a calculation of the electrons' pair interaction (RPA screening on LDA's bands) gives ScTiNi2 [P4/mmm] a screened Coulomb repulsion μ of 0.39.
a calculation of the electrons' pair interaction (RPA screening on LDA's bands) predicts that lutetium monosulfide [P$\bar{6}$m2] has a screened Coulomb repulsion μ of 0.56.
a calculation of the electrons' pair interaction (RPA screening on LDA's bands) gives YTc4Si2 [Cmmm] a screened Coulomb repulsion μ of 0.35.